Calculated properties

HSE06@PBE gives a sheet of Sn3S2Se4 (space group Cm) (2 layers) a calculated band gap of 1.3 eV.